[r²SCAN+rVV10] initially bare tetragonal SrTiO3(001), SrO-ended, after adsorbing 9.9 HF per nm², 1.21 nm² cell (remark: a rebuilt layer, which a real surface needn't reach): n_bb,broken per simulation cell = 16
[r²SCAN+rVV10] initially bare GaN(10-10), after replacing 2.0 N per nm² by 3 Br each, 0.99 nm² cell: n_bb,broken per simulation cell = 0